1. bare Ru(0001), reaction Ru(tmm)(CO)3 → Ru(tmm)(CO)2* + CO* (Ru(tmm)(CO)3 = tricarbonyl(trimethylenemethane)ruthenium) at a full inhibitor layer of FC6H4NH2 (bound by FC6H4NH2 → C6H5NF* + ½ H2; 2.5 per nm²), 1.57 nm² cell: rev-vdW-DF2//r2SCAN+rVV10 (remark: not checked against measurements; from a constrained structure, not a true saddle; the inhibitors move aside, over an unknown barrier; the top may be a constrained point on the way into the layer) transition-state energy (relative to the separated reactants) 1.20 eV, shift of the transition-state energy by the inhibitor (inhibited less uninhibited surface, each at its best site) 4.54 eV
2. wurtzite-type CoO(0001) surface with a bridging OH coverage of 5.7 nm⁻² (model of the native oxide of Co), reaction Ru(tmm)(CO)3 → Ru(tmm)(CO)2* + CO (Ru(tmm)(CO)3 = tricarbonyl(trimethylenemethane)ruthenium) at a full inhibitor layer of 3-hexyne (bound by hexyne + H* → C6H11*; 2.8 per nm²), 1.40 nm² periodic slab model: HSE06-D3(BJ)//r2SCAN+rVV10 (remark: not checked against measurements; from a constrained structure, not a true saddle) transition-state energy (relative to the separated reactants) 4.16 eV, activation barrier (from the adsorbed state) 4.53 eV, shift of the transition-state energy by the inhibitor (inhibited less uninhibited surface, each at its best site) 2.98 eV
3. clean TiN(100), reaction Mo(CO)6 → Mo(CO)5* + CO* at a full inhibitor layer of benzotriazole (bound by benzotriazole → C6H4N3* + ½ H2; 5.0 per nm²), less one molecule per cell,, 1.78 nm² periodic slab model: r2SCAN+rVV10 (remark: not checked against measurements; a higher saddle may lie on the way) transition-state energy (relative to the separated reactants) 3.09 eV, activation barrier (from the adsorbed state) 3.48 eV, shift of the transition-state energy by the inhibitor (inhibited less uninhibited surface, each at its best site) 4.18 eV
4. bare cubic TaN(100), distorted, reaction Ta(NMe2)5 → Ta(NMe2)4* + NMe2* (Ta(NMe2)5 = pentakis(dimethylamido)tantalum) at a full inhibitor layer of aniline (bound by aniline → C6H6N* + ½ H2; 3.9 per nm²), less one molecule per cell,, 1.54 nm² cell: optB88-vdW//r2SCAN+rVV10 (remark: not checked against measurements; from a constrained structure, not a true saddle; its electronic state is in doubt; the ideal slab's distortion is peculiar to this cell) transition-state energy (relative to the separated reactants) 1.20 eV, activation barrier (from the adsorbed state) 2.49 eV, shift of the transition-state energy by the inhibitor (inhibited less uninhibited surface, each at its best site) 3.54 eV